Calculated properties

monoclinic (P21/c) HfO2 with Ca on 3.12% of the cation sites and compensating vacancies on 1.56% of the O sites, clamped to the polar phase's (001) plane at +1% biaxial strain, in its own lowest orientation, one quasi-random Hf31CaO63 cell by DFT-PBEsol (remark: not checked against measurements) -> mean static permittivity (at fixed strain) 18.7, static permittivity normal to the film (at fixed strain, with its long axis along the film's normal and its twofold axis in the film's plane) 15.7, mean optical permittivity 4.90, lowest principal static permittivity (at fixed strain) 15.4, middle principal static permittivity (at fixed strain) 20.3, highest principal static permittivity (at fixed strain) 20.5
t-phase ZrO₂ (P42/nmc) with 6.25% Al (cation-site basis) and 1.56% compensating O vacancies (O-site basis), epitaxial constraint: polar phase (001), biaxial strain 0%, orientation of lowest energy for this phase, 1 SQS, Zr₃₀Al₂O₆₃ by DFT-r2SCAN (remark: the same calculation in r2SCAN+rVV10 missed its lab check; the tetragonal cell is distorted, and is tetragonal only on average) -> mean static permittivity (at fixed strain) 39.8, static permittivity normal to the film (at fixed strain, with its fourfold axis in the film's plane) 49.5, lowest principal static permittivity (at fixed strain) 19.0, middle principal static permittivity (at fixed strain) 44.5, highest principal static permittivity (at fixed strain) 55.9
Pca2₁ ZrO₂ with 6.25% Sc on cation sites, compensated by vacancies on 1.56% of O sites, film orientation (001), -1% biaxial strain, Zr₃₀Sc₂O₆₃ simulation cell, one quasi-random structure by DFT-PBEsol (remark: not checked against measurements) -> mean static permittivity (at fixed strain) 25.3, static permittivity normal to the film (at fixed strain) 27.8, mean optical permittivity 5.46, static permittivity along the long axis a (at fixed strain) 21.6, static permittivity along b (at fixed strain) 26.5, static permittivity along the polar axis c (at fixed strain) 27.8
Lu-substituted m-phase HfO₂ (P21/c) with a Lu cation fraction of 6.25% and a compensating O-vacancy fraction of 1.56%, zero stress, one Hf₃₀Lu₂O₆₃ special quasirandom structure (SQS) by DFT (LDA) -> mean static permittivity (at fixed strain) 17.1, lowest principal static permittivity (at fixed strain) 14.2, middle principal static permittivity (at fixed strain) 17.8, highest principal static permittivity (at fixed strain) 19.4
rutile-structured TiO₂ with 2 gallium substituted for titanium and 1 missing oxygen atom per 8 formula units, (110) film commensurately strained to a MoO₂ substrate, minimum-energy configuration among those examined, P1, ideal rutile axes ordered a ≤ b, single domain, 0 K, all strains held constant by DFT-PBEsol (remark: the same calculation in r2SCAN+rVV10 missed its lab check; for one orientation of the dopants; the cell is polar, so this may be a frozen ferroelectric's response; undoped rutile TiO2 comes out much too soft) -> mean static permittivity 46.5, static permittivity normal to the film 36.3, static permittivity along a 53.2, static permittivity along b 50.4, static permittivity along c 35.9
Hf₀.₅Zr₀.₅O₂ in space group Pca2₁ (No. 29), film orientation (001), -1% biaxial strain, Hf₁₆Zr₁₆O₆₄ simulation cell, one quasi-random structure by DFT-PBEsol (remark: not checked against measurements) -> mean static permittivity (at fixed strain) 23.3, static permittivity normal to the film (at fixed strain) 24.0, mean optical permittivity 5.33, static permittivity along the long axis a (at fixed strain) 20.5, static permittivity along b (at fixed strain) 25.3, static permittivity along the polar axis c (at fixed strain) 24.0
rock-salt MgO with 2 Be for Mg in 16 formula units, one quasi-random cell, (001) film at +1% biaxial strain, space group P1, pseudocubic axes a ≤ b, single domain at 0 K and fixed strain by DFT (LDA) (remark: the same calculation in r2SCAN+rVV10 missed its lab check; r2SCAN+rVV10 misses the rise in permittivity seen in real (Be,Mg)O films) -> mean static permittivity 10.1, static permittivity normal to the film 8.99, static permittivity along a 10.3, static permittivity along b 10.9, static permittivity along c 8.99
Pca2₁ HfO₂ with 6.25% Ba on cation sites, compensated by vacancies on 3.12% of O sites, film orientation (001), 0% biaxial strain, Hf₃₀Ba₂O₆₂ simulation cell, one quasi-random structure by DFT-PBEsol (remark: not checked against measurements) -> mean static permittivity (at fixed strain) 23.0, static permittivity normal to the film (at fixed strain) 24.3, mean optical permittivity 5.08, static permittivity along the long axis a (at fixed strain) 21.3, static permittivity along b (at fixed strain) 23.5, static permittivity along the polar axis c (at fixed strain) 24.3
tetragonal polymorph of Hf₀.₅Zr₀.₅O₂ (P42/nmc) with 3.12% of its cation sites taken by Al and 3.12% by Ta, zero stress, one Hf₁₅Zr₁₅AlTaO₆₄ special quasirandom structure (SQS) by DFT-r2SCAN (remark: the same calculation in r2SCAN+rVV10 missed its lab check; the tetragonal cell is distorted, and is tetragonal only on average; the cell is held, and may deform if free; functionals disagree widely) -> mean static permittivity (at fixed strain) 45.8, lowest principal static permittivity (at fixed strain) 18.3, middle principal static permittivity (at fixed strain) 50.4, highest principal static permittivity (at fixed strain) 68.6
rutile TiO₂ supercell (8 formula units) with 1 Ga and 1 V substituting for Ti atoms, stress-free P1 phase, most stable arrangement tested, ideal rutile frame with a ≤ b, single-domain state at fixed strain and 0 K by DFT (LDA) (remark: the same calculation in r2SCAN+rVV10 missed its lab check; the cell is polar, so this may be a frozen ferroelectric's response; undoped rutile TiO2 comes out much too soft) -> mean static permittivity 66.1, static permittivity along a 60.8, static permittivity along b 66.1, static permittivity along c 71.3
Zn-substituted m-phase Hf₀.₅Zr₀.₅O₂ (P21/c) with a Zn cation fraction of 6.25% and a compensating O-vacancy fraction of 3.12%, zero stress, one Hf₁₅Zr₁₅Zn₂O₆₂ special quasirandom structure (SQS) by DFT (LDA) -> mean static permittivity (at fixed strain) 18.0, lowest principal static permittivity (at fixed strain) 15.2, middle principal static permittivity (at fixed strain) 18.8, highest principal static permittivity (at fixed strain) 19.9
t-phase ZrO₂ (P42/nmc) with 3.12% Zn (cation-site basis) and 1.56% compensating O vacancies (O-site basis), epitaxial constraint: polar phase (111), biaxial strain +2%, orientation of lowest energy for this phase, 1 SQS, Zr₃₁ZnO₆₃ by DFT-r2SCAN (remark: the same calculation in r2SCAN+rVV10 missed its lab check; the tetragonal cell is distorted, and is tetragonal only on average) -> mean static permittivity (at fixed strain) 35.0, static permittivity normal to the film (at fixed strain, with its fourfold axis at about 55° to the film's normal) 30.3, lowest principal static permittivity (at fixed strain) 20.3, middle principal static permittivity (at fixed strain) 37.9, highest principal static permittivity (at fixed strain) 46.8
ZrO₂ in space group Pca2₁ (No. 29), (101) film, ε_xx = ε_yy = 0% by r2SCAN+rVV10 (remark: not checked against measurements) -> mean static permittivity (at fixed strain) 25.0, static permittivity normal to the film (at fixed strain) 24.1, mean optical permittivity 5.06, static permittivity along the long axis a (at fixed strain) 21.4, static permittivity along b (at fixed strain) 26.9, static permittivity along the polar axis c (at fixed strain) 26.7
HfO₂ in the monoclinic P21/c phase with cation-site fractions of 6.25% Al and 3.12% Si and a compensating O-site vacancy fraction of 1.56%, zero stress, one Hf₂₉Al₂SiO₆₃ special quasirandom structure (SQS) by DFT-PBEsol -> mean static permittivity (at fixed strain) 18.8, lowest principal static permittivity (at fixed strain) 15.8, middle principal static permittivity (at fixed strain) 18.1, highest principal static permittivity (at fixed strain) 22.6
Pca2₁ HfO₂ with 18.8% Fe on cation sites, compensated by vacancies on 4.69% of O sites, zero stress, one Hf₂₆Fe₆O₆₁ special quasirandom structure (SQS) by DFT-r2SCAN -> mean static permittivity (at fixed strain) 24.1, static permittivity along the long axis a (at fixed strain) 20.1, static permittivity along b (at fixed strain) 25.0, static permittivity along the polar axis c (at fixed strain) 27.2
12.5 cat.% Al-doped tetragonal (P42/nmc) HfO₂ with charge-compensating vacancies on 3.12% of the oxygen sites and the dopants filling consecutive cation planes perpendicular to the c axis of the polar phase, fully relaxed Hf₂₈Al₄O₆₂ supercell by DFT-PBEsol (remark: the same calculation in r2SCAN+rVV10 missed its lab check; the tetragonal cell is distorted, and is tetragonal only on average) -> mean static permittivity (at fixed strain) 24.7, lowest principal static permittivity (at fixed strain) 17.4, middle principal static permittivity (at fixed strain) 25.6, highest principal static permittivity (at fixed strain) 31.2
Ti-site-substituted SrTiO₃ in the perovskite structure (1 Zr per 4 f.u.), P1 film in (110) orientation, epitaxial strain η = 0%, pseudocubic axes chosen so that a ≤ b, one domain, lattice vectors held fixed, T = 0 K by DFT (LDA) (remark: the same calculation in r2SCAN+rVV10 missed its lab check; a very soft mode makes the permittivity uncertain normal to the film; for one orientation of the dopants; the cell is polar, so this may be a frozen ferroelectric's response; omits the quantum motion that keeps real SrTiO3 non-polar) -> mean static permittivity 106, static permittivity normal to the film 133, static permittivity along a 120, static permittivity along b 133, static permittivity along c 65.2
t-phase ZrO₂ (P42/nmc) with 3.12% Sr (cation-site basis) and 1.56% compensating O vacancies (O-site basis), epitaxial constraint: polar phase (111), biaxial strain -2%, orientation of lowest energy for this phase, 1 SQS, Zr₃₁SrO₆₃ by r2SCAN+rVV10 (remark: this method missed its lab check) -> mean static permittivity (at fixed strain) 43.4, static permittivity normal to the film (at fixed strain, with its fourfold axis at about 55° to the film's normal) 52.0, lowest principal static permittivity (at fixed strain) 24.6, middle principal static permittivity (at fixed strain) 44.9, highest principal static permittivity (at fixed strain) 60.6
Pca2₁ HfO₂ with Y on 6.25% and Nb on 6.25% of the cation sites, film orientation (001), -2% biaxial strain, Hf₂₈Y₂Nb₂O₆₄ simulation cell, one quasi-random structure by DFT (LDA) (remark: not checked against measurements) -> mean static permittivity (at fixed strain) 20.8, static permittivity normal to the film (at fixed strain) 21.3, mean optical permittivity 5.27, static permittivity along the long axis a (at fixed strain) 18.6, static permittivity along b (at fixed strain) 22.5, static permittivity along the polar axis c (at fixed strain) 21.3
monoclinic (P21/c) HfO2 with Gd on 6.25% of the cation sites and Nb on 6.25% of the cation sites, stress-free, one quasi-random Hf28Gd2Nb2O64 cell by r2SCAN+rVV10 -> mean static permittivity (at fixed strain) 18.5, lowest principal static permittivity (at fixed strain) 14.8, middle principal static permittivity (at fixed strain) 19.5, highest principal static permittivity (at fixed strain) 21.1
Hf₀.₅Zr₀.₅O₂ in the monoclinic P21/c phase with cation-site fractions of 6.25% La and 3.12% Ti and a compensating O-site vacancy fraction of 1.56%, zero stress, one Zr₁₅Hf₁₄La₂TiO₆₃ special quasirandom structure (SQS) by DFT-HSE06 -> mean static permittivity (at fixed strain) 19.4, lowest principal static permittivity (at fixed strain) 16.8, middle principal static permittivity (at fixed strain) 19.9, highest principal static permittivity (at fixed strain) 21.6
polar orthorhombic (Pca21) ZrO2 with Y on 6.25% of the cation sites, Ti on 3.12% of the cation sites and compensating vacancies on 1.56% of the O sites, stress-free, one quasi-random Zr29Y2TiO63 cell by DFT-PBEsol -> mean static permittivity (at fixed strain) 28.0, static permittivity along the long axis a (at fixed strain) 23.0, static permittivity along b (at fixed strain) 28.9, static permittivity along the polar axis c (at fixed strain) 32.2
Y-substituted m-phase HfO₂ (P21/c) with an Y cation fraction of 6.25% and a compensating O-vacancy fraction of 1.56%, epitaxial constraint: polar phase (111), biaxial strain +2%, orientation of lowest energy for this phase, 1 SQS, Hf₃₀Y₂O₆₃ by r2SCAN+rVV10 (remark: not checked against measurements) -> mean static permittivity (at fixed strain) 18.2, static permittivity normal to the film (at fixed strain, with its long axis at about 55° to the film's normal, its twofold axis at about 55° to the film's normal and the normal within its obtuse angle) 18.8, mean optical permittivity 4.65, lowest principal static permittivity (at fixed strain) 15.6, middle principal static permittivity (at fixed strain) 18.9, highest principal static permittivity (at fixed strain) 20.1
Si-doped m-ZrO₂ (P21/c), 6.25 cat% Si, epitaxial constraint: polar phase (111), biaxial strain -1%, orientation of lowest energy for this phase, 1 SQS, Zr₃₀Si₂O₆₄ by r2SCAN+rVV10 (remark: not checked against measurements; the monoclinic phase is strongly distorted; linear only in small fields) -> mean static permittivity (at fixed strain) 24.8, static permittivity normal to the film (at fixed strain, with its long axis at about 55° to the film's normal, its twofold axis at about 55° to the film's normal and the normal within its acute angle) 21.7, lowest principal static permittivity (at fixed strain) 17.5, middle principal static permittivity (at fixed strain) 23.6, highest principal static permittivity (at fixed strain) 33.2
rutile-phase TiO₂ with 1 substitutional Zr on the Ti sublattice per 8-formula-unit supercell, (110) film with the in-plane lattice parameters of MoO₂, Cm symmetry, ideal rutile axes ordered a ≤ b, one domain, cell shape and volume fixed, 0 K by DFT (LDA) (remark: the same calculation in r2SCAN+rVV10 missed its lab check; for one orientation of the dopants; the cell is polar, so this may be a frozen ferroelectric's response; undoped rutile TiO2 comes out much too soft) -> mean static permittivity 58.6, static permittivity normal to the film 68.8, static permittivity along a 50.6, static permittivity along b 50.6, static permittivity along c 74.7
rutile TiO2 with 3 Zr for Ti in 8 formula units, one quasi-random cell, stress-free, space group Cm, the ideal rutile cell's axes a ≤ b, single domain at 0 K and fixed strain by DFT-PBEsol (remark: the same calculation in r2SCAN+rVV10 missed its lab check; the cell is polar, so this may be a frozen ferroelectric's response; undoped rutile TiO2 comes out much too soft) -> mean static permittivity 78.1, static permittivity along a 70.4, static permittivity along b 65.2, static permittivity along c 98.6
P21/c-phase HfO₂ with an uncompensated oxygen-vacancy concentration of 1.56% of oxygen sites, in-plane lattice fixed to that of the (001)-oriented polar phase under -2% biaxial strain, own lowest-energy orientation, Hf₃₂O₆₃ supercell by DFT (LDA) (remark: not checked against measurements) -> mean static permittivity (at fixed strain) 16.8, static permittivity normal to the film (at fixed strain, with its long axis along the film's normal and its twofold axis in the film's plane) 14.2, mean optical permittivity 5.21, lowest principal static permittivity (at fixed strain) 13.9, middle principal static permittivity (at fixed strain) 17.6, highest principal static permittivity (at fixed strain) 18.9
Hf₀.₅Zr₀.₅O₂ (polar orthorhombic, No. 29) doped with La on 3.12% of cation sites and F on 1.56% of anion sites, zero stress, one Zr₁₆Hf₁₅LaO₆₃F special quasirandom structure (SQS) by DFT-HSE06 -> mean static permittivity (at fixed strain) 23.2, static permittivity along the long axis a (at fixed strain) 20.0, static permittivity along b (at fixed strain) 25.0, static permittivity along the polar axis c (at fixed strain) 24.6
monoclinic Hf₀.₅Zr₀.₅O₂ of space group P21/c doped with Ta at a 3.12% cation-site fraction and N at a 1.56% anion-site fraction, zero stress, one Zr₁₆Hf₁₅TaO₆₃N special quasirandom structure (SQS) by r2SCAN+rVV10 -> mean static permittivity (at fixed strain) 18.7, lowest principal static permittivity (at fixed strain) 15.4, middle principal static permittivity (at fixed strain) 19.5, highest principal static permittivity (at fixed strain) 21.2
tetragonal (P42/nmc) Hf0.5Zr0.5O2 with Ce on 12.5% of the cation sites, stress-free, one quasi-random Hf14Zr14Ce4O64 cell by DFT (LDA) (remark: the same calculation in r2SCAN+rVV10 missed its lab check) -> mean static permittivity (at fixed strain) 41.2, lowest principal static permittivity (at fixed strain) 23.9, middle principal static permittivity (at fixed strain) 47.6, highest principal static permittivity (at fixed strain) 52.0
Gd-substituted m-phase Hf₀.₅Zr₀.₅O₂ (P21/c) with a Gd cation fraction of 18.8% and a compensating O-vacancy fraction of 4.69%, zero stress, one Hf₁₃Zr₁₃Gd₆O₆₁ special quasirandom structure (SQS) by r2SCAN+rVV10 -> mean static permittivity (at fixed strain) 18.0, lowest principal static permittivity (at fixed strain) 15.8, middle principal static permittivity (at fixed strain) 18.6, highest principal static permittivity (at fixed strain) 19.5
Ti-site-substituted SrTiO₃ in the perovskite structure (5 Zr per 8 f.u.), single SQS cell clamped at its stress-free shape and volume, P1 space group, pseudocubic setting with a ≤ b ≤ c, one domain, T = 0 K by DFT (LDA) (remark: the same calculation in r2SCAN+rVV10 missed its lab check; the cell is polar, so this may be a frozen ferroelectric's response; omits the quantum motion that keeps real SrTiO3 non-polar) -> mean static permittivity 53.2, static permittivity along a 48.4, static permittivity along b 50.8, static permittivity along c 60.4